DFT results

Compound & Space group & Theory & Remark & Result \\
\hline
Na/InAs (110) Schottky junction & - & DFT-r2SCAN & - & γ$_{int}$ -0.962 J m⁻² \\
P42/nmc HfO2(100) on P42/nmc ZrO2(100), fit 3 & - & r²SCAN+rVV10 & - & interfacial work of separation 3.61 J m⁻²; shortest interfacial contact distance 2.06 Å; potential step due to the interface dipole 0.240 eV \\
GaP (111)B covered by hexagonal Co (0001) & - & r²SCAN+rVV10 & this method failed a lab check: work of separation & interfacial work of separation 2.90 J m⁻² \\
Ta$_3$CoB$_5$ & P$\bar{6}$2m, no. 189 & DFT-r2SCAN & - & theoretical density 12.31 g/cm^3; energy above the lowest-energy combination of other phases 88 meV per atom; crystal binding energy relative to isolated atoms 7.25 eV/atom; electronic density of states at the Fermi level N(E$_F$) 0.30 per eV per atom \\
AuBa on top of HfO$_2$ & - & DFT-r2SCAN & a learned potential made the glass & vacuum work function of the separated metal slab 2.32 eV; W$_{sep}$ (unrelaxed) 2.06 J m⁻² \\
Zr$_5$Te$_4$ (110) on ZnSiN$_2$ (100) & - & r²SCAN+rVV10 with HSE06 band edges & this method failed a lab check: a barrier's change between two metals on one substrate & electron barrier height 2.32 eV; hole barrier height 2.56 eV \\
c-BN (100) covered by ZnSiN$_2$ (010) & - & r²SCAN+rVV10 & - & interfacial work of separation 4.53 J m⁻²; shortest interfacial contact distance 1.41 Å; potential step due to the interface dipole 0.370 eV \\
Pt$_3$Al on top of ZrO$_2$ & - & r²SCAN with HSE06 band edges & a learned potential made the glass; doubtful & hole barrier height 3.16 eV \\
Fm-3m SrF2(110) on I4/mmm Ba2SnO4(001), fit 2 & - & r²SCAN+rVV10 & - & interfacial work of separation 0.478 J m⁻²; shortest interfacial contact distance 2.68 Å; potential step due to the interface dipole 0.593 eV \\
AuGa2 on CdSe(10-10) & - & r²SCAN with HSE06 band edges & this method failed a lab check: a barrier's change between two contacts on one III–V crystal; this method failed a lab check: a barrier's change between two nitrides or other such compounds on Si or Ge & electron barrier height -0.0859 eV; hole barrier height 1.50 eV \\
hexagonal NbN (10$\bar{1}$0) on SrO (100) & - & r²SCAN+rVV10 with HSE06 band edges & this method failed a lab check: a barrier's change between two metals on one substrate & electron barrier height 3.96 eV; hole barrier height 0.813 eV \\
Sc$_3$Bi & Pm$\bar{3}$m, no. 221 & r²SCAN+rVV10 & - & formation enthalpy -0.43 eV/atom \\
KCl (110)/RbLaO$_2$ (10$\bar{1}$4) stack, fit 2 & - & r²SCAN+rVV10 with HSE06 band edges & - & valence band step from RbLaO$_2$ to KCl -2.06 eV; conduction band step from RbLaO$_2$ to KCl -0.212 eV \\
Si (100) covered by LaOBr (001) & - & r²SCAN+rVV10 & - & shortest interfacial contact distance 2.57 Å; potential step due to the interface dipole -0.503 eV \\
interface between Si$_{0.8}$Sc$_{0.2}$O$_{1.63}$N$_{0.18}$ and 4H-SiC & - & dielectric-dependent PBE0 & a learned potential made the glass & calculated electronic band gap of the insulating layer 7.42 eV \\
AlN (10$\bar{1}$0)/SrSe (100) stack & - & r²SCAN+rVV10 with HSE06 band edges & - & valence band step from SrSe to AlN -1.20 eV; conduction band step from SrSe to AlN 1.51 eV \\
SrN$_6$ (001) covered by PbZrO$_3$ (001) & - & r²SCAN+rVV10 & - & interfacial work of separation 0.902 J m⁻²; shortest interfacial contact distance 2.40 Å; potential step due to the interface dipole -1.08 eV \\
interface of Zn$_{0.5}$Cd$_{0.5}$Se with Cd$_{0.3125}$Mg$_{0.6875}$S$_{0.4375}$Se$_{0.5625}$, coherently strained to (001)-oriented Zn$_{0.625}$Cd$_{0.375}$Se & - & HSE06 + spin-orbit coupling & - & conduction band step from Zn$_{0.5}$Cd$_{0.5}$Se to Cd$_{0.3125}$Mg$_{0.6875}$S$_{0.4375}$Se$_{0.5625}$ 0.495 eV; valence band step from Cd$_{0.3125}$Mg$_{0.6875}$S$_{0.4375}$Se$_{0.5625}$ to Zn$_{0.5}$Cd$_{0.5}$Se 0.728 eV; calculated energy gap of Zn$_{0.5}$Cd$_{0.5}$Se 1.74 eV; calculated energy gap of Cd$_{0.3125}$Mg$_{0.6875}$S$_{0.4375}$Se$_{0.5625}$ 2.97 eV \\
Ba$_2$ZrO$_4$ (001) covered by SrF$_2$ (111) & - & r²SCAN+rVV10 & - & interfacial work of separation 0.430 J m⁻²; shortest interfacial contact distance 2.67 Å; potential step due to the interface dipole 0.628 eV \\
Au$_3$Pt on top of Al$_2$O$_3$ & - & DFT-r2SCAN & a learned potential made the glass; this method failed a lab check: effective work function on HfO₂ & effective work function of the metal on the dielectric 5.20 eV \\
P42/mnm MgF2(100) on P212121 GeF2(011), fit 2 & - & r²SCAN+rVV10 & - & interfacial work of separation 0.457 J m⁻²; shortest interfacial contact distance 2.01 Å; potential step due to the interface dipole 1.05 eV \\
Fm-3m HfC(100) on P63mc ZnO(10-10) & - & r²SCAN+rVV10 with HSE06 band edges & this method failed a lab check: a barrier's change between two metals on one substrate & electron barrier height 0.0572 eV; hole barrier height 2.46 eV \\
YP (100) on SrSnO$_3$ (010) & - & r²SCAN+rVV10 with HSE06 band edges & this method failed a lab check: a barrier's change between two metals on one substrate & electron barrier height -0.163 eV; hole barrier height 3.74 eV \\
Pbcn FeAl3Si2(001) on Pnma SrSnO3(101), fit 2 & - & r²SCAN+rVV10 & - & shortest interfacial contact distance 1.74 Å; potential step due to the interface dipole 1.42 eV \\
MgAl$_2$C$_2$ (0001) covered by TiB (001) & - & r²SCAN+rVV10 & this method failed a lab check: work of separation & interfacial work of separation 2.79 J m⁻² \\
CaPbO$_3$ & Pnma, no. 62 & DFT-r2SCAN & - & bulk modulus 130 GPa \\
BiOBr (001) covered by hexagonal Co (10$\bar{1}$0) & - & r²SCAN+rVV10 & this method failed a lab check: work of separation & interfacial work of separation 0.608 J m⁻² \\
Mg on amorphous HfO2 & - & DFT-r2SCAN & a learned potential made the glass; this method failed a lab check: effective work function on HfO₂ & effective work function of the metal on the dielectric 3.23 eV \\
PbPt on top of Al$_2$O$_3$ & - & DFT-r2SCAN & a learned potential made the glass; this method failed a lab check: effective work function on HfO₂ & effective work function of the metal on the dielectric 4.04 eV \\
KMgF$_3$ (110)/rhombohedral BaTiO$_3$ (11$\bar{2}$0) stack & - & r²SCAN+rVV10 with HSE06 band edges & - & valence band step from BaTiO$_3$ to KMgF$_3$ -3.11 eV; conduction band step from BaTiO$_3$ to KMgF$_3$ 3.02 eV \\
TiRhAs (210) & Pnma, no. 62 & DFT-r2SCAN & - & surface energy γ 1.43 J m⁻² \\
Rb$_2$TeCl$_6$ (100) covered by Rb$_2$SnCl$_6$ (100), fit 3 & - & r²SCAN+rVV10 & - & interfacial work of separation 0.539 J m⁻²; shortest interfacial contact distance 3.54 Å; potential step due to the interface dipole -0.123 eV \\